DFT results

compound, system, functional, remark, result
reaction Ir(cod)Cp(g) + 35/2 H2(g) → Ir(s) + 13 CH4(g), "cod: 1,5-cyclooctadiene", CCSD(T) with measured sublimation enthalpies, -, "change in enthalpy on reaction, ΔH, at 298 K -12.25 eV"
a-Si3N4 with 4.3 NH2/nm² and 4.3 NH/nm², "reaction N-H* + Ru(cymene)(chd) → N-Ru(chd)(cymene·H)* (Ru(cymene)(chd) = (1,3-cyclohexadiene)(p-cymene)ruthenium), simulation cell cross-section 1.16 nm²", HSE06-D3(BJ)//r2SCAN+rVV10, r2SCAN+rVV10 missed its lab check on barriers; a lower path may exist; crowded by its periodic images; its edge-sharing tetrahedra may be unusually reactive; one patch of a glass that a learned potential made; the saddle may be that of another motion; the slab has a lower form, activation energy from the adsorbed state 1.85 eV; E_TS relative to the separated reactants 0.68 eV